First-principles data

r2SCAN ΔSCF on r2SCAN+rVV10 geometries run on a-SiO2 (4.1 OH/nm²), Mg atom (bonded to 6 C, and to 2 O of the surface) of intact adsorbed MgCp2, coverage = 0.69/nm2 (remark: not checked against measurements; one small patch, and a learned potential made the glass; the surface is metastable, as it has a lower form; partly dissociated, with a bond stretched by over 18%) finished: core-level Mg 2p3/2 binding-energy shift (relative to Mg bonded to 10 C in gaseous MgCp2) = -0.40 eV, initial-state part of the Mg 2p3/2 shift (relative to Mg bonded to 10 C in gaseous MgCp2) = 0.26 eV